Calculated properties

Task: estimate the r2SCAN+rVV10 result for a neutral In vacancy in Rh2NiInB (P4/mmm) (30-atom cell).
Answer: N(E) within ~0.4 eV of E_F 0.668 states/eV per atom

Q: What does PBEsol give for AlAsGa2In2P4 (Cm)?
A: The heat of formation is -0.33 eV per atom.

Q: What does r²SCAN give for BaPt4Ge12 (Im-3)?
A: The lattice parameter a is 8.718 Å.
Experiment gives it a = 8.693 Å (skutterudite).

Q: What does r2SCAN+SOC give for the (110) surface plane of CrFeSiV (F-43m) (thickness t = 4.0 Å) (remark: doubtful)?
A: The net magnetic moment μ is 0.72 Bohr magnetons per atom.

Q: What does r2SCAN+rVV10 give for Sn_i^{0} in Pt2Se8SnTi (C2/m) (24-site supercell)?
A: The maximum host-atom displacement is 2.358 Å.

Task: estimate the PBEsol result for v_Si^{0} (site 1 of 3) in GeMg3N8Si4 (C2) (32-site supercell).
Answer: calculated energy gap between occupied and unoccupied states 0.000 eV

Q: What does r²SCAN give for v_Al^{0} (site 2 of 2) in Al2As5Ga4P (R3) (48-site supercell)?
A: The mean radial shift ⟨Δr⟩ of the defect's first neighbours (negative if inward) is -0.175 Å and the maximum host-atom displacement is 0.190 Å.

Q: What does MS0 give for the (100) surface plane of zinc diarsenide (P4_32_12) (thickness t = 8.0 Å)?
A: The IP is 4.61 eV.